1. D022 Pd₃In, Ag_{Pd} center (site 1 of 2), 1 out of 24: optB86b-vdW (remark: doubtful: it includes the strain energy of another functional's geometry) substitution energy 0.17 eV
2. In₄Al₃As₇ in No. 44, Te_{As} center (next to 3 Al and 1 In), 1 out of 14: r²SCAN+D3(BJ)+SOC (remark: doubtful: it includes the strain energy of another functional's geometry) substitution energy 1.16 eV